crystal, symmetry, case, theory, remark, maximum atom-resolved spin moment [μB]
MnSbSe2I, C2/m, -, PBEsol, -, 4.207
HfVO₄(010) surface, Pc, 9.9 Å thick, PW91, -, 1.061
MnZnO₂, P1, -, r2SCAN, -, 3.928
MgGeCS, Pmm2, "neutral V_Ge center, 32-atom supercell", r2SCAN, doubtful, 0.725